Computed values

1. amorphous Ga-Zn oxide (Ga:Zn = 5:1), Zn atom (bonded to 4 O; 3.05 Å from the defect) at an O vacancy with one H 2.9 Å away (charge -1; as H on metal; the missing O was bonded to 3 Ga; the metals nearest to the vacant site are Ga at 1.6 Å, Ga at 1.6 Å, Ga at 2.1 Å, Ga at 3.4 Å and Ga at 3.4 Å): r²SCAN (remark: not checked against measurements; a learned potential made the glass; metals trap two of the electrons; without the cell's charged background, about 0.2 eV higher per unit of positive charge; with the core hole its sign may differ) initial-state ΔBE(Zn 1s) vs. the Zn mean in the defect-free film -0.33 eV, ΔE_B(Zn 1s, initial state) with respect to the same site in the defect-free cell -0.40 eV
2. the reaction HCHO* → HCO* + H* on Ru(0001) precovered with 1.3 dmbd per nm², 1.59 nm² cell, dmbd: 2,3-dimethylbutadiene: r2SCAN+rVV10//rev-vdW-DF2 (remark: the same calculation in rev-vdW-DF2 missed its lab check on clean surfaces' barriers; an adsorbed state may be short-lived) reverse reaction barrier with respect to separately adsorbed products 0.44 eV